According to r2SCAN, an O atom (bonded to 3 In and 1 Ga; 3.41 Å from the defect) at an O vacancy (charge 0; the missing O was bonded to 3 In; nearest metals In at 1.7 Å, In at 2.0 Å, In at 2.2 Å, In at 3.2 Å and In at 3.3 Å) in amorphous InGaO_x (In/Ga = 2/1) (remark: such values missed their lab check; a learned potential made the glass) has a ¹⁷O quadrupolar coupling constant C_Q of 2.17 MHz and a quadrupolar asymmetry parameter η$_Q$ of 0.38.
At the LAK on r2SCAN geometries level, an O atom (bonded to 2 In and 2 Zn; to 2 In and 3 Zn without the defect; 2.90 Å from the defect) at an O vacancy (charge 0; the missing O was bonded to 1 In and 2 Zn; nearest metals In at 1.3 Å, Zn at 1.7 Å, Zn at 2.7 Å, Zn at 2.8 Å and Zn at 3.2 Å) in amorphous multicomponent oxide with In, Ga and Zn cations in a mole ratio of 5:1:6 (remark: such values missed their lab check; a learned potential made the glass; includes a lasting rearrangement of the glass) shows a ¹⁷O quadrupolar coupling constant C_Q of 2.45 MHz.
According to LAK on r2SCAN geometries, an O atom (bonded to 4 In at 2.14 to 2.22 Å) in amorphous In-Zn oxide (In:Zn = 2:1) (defect-free, quenched sample 8) (remark: such values missed their lab check; a learned potential made the glass) has a ¹⁷O quadrupolar coupling constant C_Q of 2.00 MHz.
According to LAK on r2SCAN geometries, an O atom (bonded to 3 In and 1 Ga; 2.94 Å from the defect) at an O vacancy (charge 0; the missing O was bonded to 2 In and 1 Ga; nearest metals In at 1.6 Å, Ga at 1.6 Å, In at 2.3 Å, In at 3.2 Å and Ga at 3.5 Å) in amorphous In-Ga oxide (In:Ga = 3:1) (remark: such values missed their lab check; a learned potential made the glass) has a ¹⁷O quadrupolar coupling constant C_Q of 2.54 MHz.
At the r2SCAN level, an O atom (bonded to 1 In and 3 Zn; 3.71 Å from the defect) at interstitial H (charge -1; as H on metal; nearest metals Zn at 1.7 Å, In at 2.0 Å, Zn at 2.7 Å, In at 2.8 Å and Zn at 2.9 Å) in amorphous InZnO_x (In/Zn = 1/2) (remark: such values missed their lab check; a learned potential made the glass; usually not the lowest form at this charge; includes a lasting rearrangement of the glass) shows a ¹⁷O quadrupolar coupling constant C_Q of 3.59 MHz and a quadrupolar asymmetry parameter η$_Q$ of 0.32.
At the r2SCAN level, an O atom (bonded to 2 In and 1 Ga; 3.81 Å from the defect) at an O vacancy holding one H (charge -1; as H on metal; the missing O was bonded to 2 In, 1 Ga and 1 Zn; nearest metals Ga at 2.1 Å, In at 2.1 Å, Zn at 2.5 Å, In at 2.5 Å and In at 3.6 Å) in amorphous multicomponent oxide with In, Ga and Zn cations in a mole ratio of 3:2:1 (remark: such values missed their lab check; a learned potential made the glass; metals trap two of the electrons, and in HSE06 such forms are almost never as stable as charge +1; includes a lasting rearrangement of the glass) shows a ¹⁷O quadrupolar coupling constant C_Q of 5.49 MHz and a quadrupolar asymmetry parameter η$_Q$ of 0.43.
According to r2SCAN, an O atom (bonded to 1 In, 1 Ga and 2 Zn; 3.51 Å from the defect) at interstitial H (charge +1; as a hydroxyl; nearest metals Zn at 2.3 Å, Zn at 2.4 Å, Zn at 2.8 Å, Zn at 2.9 Å and In at 2.9 Å) in amorphous multicomponent oxide with In, Ga and Zn cations in a mole ratio of 1:3:6 (remark: such values missed their lab check; a learned potential made the glass) has a ¹⁷O quadrupolar coupling constant C_Q of 1.87 MHz and a quadrupolar asymmetry parameter η$_Q$ of 0.52.
At the LAK on r2SCAN geometries level, an O atom (bonded to 3 Ga; 3.81 Å from the defect) at an O vacancy (charge 0; the missing O was bonded to 3 Ga; nearest metals Ga at 1.4 Å, Ga at 1.7 Å, Ga at 2.5 Å, Ga at 3.3 Å and Ga at 3.4 Å) in Ga$_2$O$_3$ in the amorphous phase (remark: such values missed their lab check; a learned potential made the glass) shows a ¹⁷O quadrupolar coupling constant C_Q of 4.82 MHz.
At the r2SCAN level, an O atom (bonded to 2 In and 2 Ga; 2.78 Å from the defect) at interstitial H (charge -1; as H on metal; nearest metals Zn at 1.6 Å, In at 2.1 Å, In at 2.6 Å, In at 3.0 Å and In at 3.4 Å) in amorphous multicomponent oxide with In, Ga and Zn cations in a mole ratio of 2:1:2 (remark: such values missed their lab check; a learned potential made the glass; usually not the lowest form at this charge) shows a ¹⁷O quadrupolar coupling constant C_Q of 2.02 MHz and a quadrupolar asymmetry parameter η$_Q$ of 0.30.
According to r2SCAN with semicore states, an O atom (bonded to 3 In and 1 Zn at 1.98 to 2.27 Å) in amorphous In-Zn oxide (In:Zn = 1:1) (defect-free, quenched sample 7) (remark: such values missed their lab check; a learned potential made the glass) has a ¹⁷O quadrupolar coupling constant C_Q of -2.49 MHz.
According to r2SCAN, an O atom (bonded to 2 Ga and 1 Zn; 3.53 Å from the defect) at an O vacancy (charge +2; the missing O was bonded to 1 In and 2 Zn; nearest metals Zn at 2.0 Å, In at 2.2 Å, Zn at 2.4 Å, Ga at 2.7 Å and Ga at 2.7 Å) in amorphous InGaZnO4 (remark: such values missed their lab check; a learned potential made the glass) has a ¹⁷O quadrupolar coupling constant C_Q of 6.47 MHz and a quadrupolar asymmetry parameter η$_Q$ of 0.29.
At the r2SCAN with semicore states level, an O atom (bonded to 3 In at 2.05 to 2.22 Å) in amorphous multicomponent oxide with In, Ga and Zn cations in a mole ratio of 3:1:1 (undefected host, quenched structure no. 7) (remark: such values missed their lab check; a learned potential made the glass) shows a ¹⁷O quadrupolar coupling constant C_Q of 6.08 MHz.